DFT results

When the reaction Al-O + HBr → Al-Br + H-O of one molecule with one Al-O bond in Al3O3N in non-crystalline form (one representative scissile bond of 1.84 Å making angles of 95° and 122° at O, first shells: 4 O and 1 N around the attacked Al, 3 Al around the leaving O) is calculated with rev-vdW-DF2 on r2SCAN+rVV10 geometries (remark: the same calculation in r2SCAN+rVV10 missed its lab check on reaction energies; a learned potential made the glass; other bonds change too; the search is unsure in glasses with a metal; the attacked bond doesn't fully break), the E(product) − E(empty glass) − E(free molecule) is 3.48 eV.